First-principles data

| Crystal | System | Functional | Remark | Result |
|---|---|---|---|---|
| clean Si(001)-2×1 | band of the Sn-H stretch of SnH3 bonded to Ge (one mode per cell) at the reacting site after the step SnH4(g) → SnH3* + H* (at neighbouring atoms of two dimers in one row (bare Ge and bare Ge)), 2.4 nm² cell | r2SCAN+rVV10 | the product may have lower forms | mean bond distance of the stretching bonds 1.710 Å; interatomic force constant along the bond axis, from the Cartesian Hessian 12.8 eV/Å² |
| GdScO$_3$ perovskite | coherently strained (111) film, biaxial ε$_∥$ = 0%, P21/c symmetry, referred to pseudocubic axes with c ≥ b ≥ a | PBEsol on r2SCAN+rVV10 geometries | not checked against measurements; functionals give different space groups | average BEC of Gd along a 3.53 e; average Born effective charge of Gd along the b axis 4.05 e; mean Gd Born charge Z* parallel to the c axis 4.05 e; average BEC of Sc along a 3.94 e; average Born effective charge of Sc along the b axis 4.08 e; mean Sc Born charge Z* parallel to the c axis 4.08 e |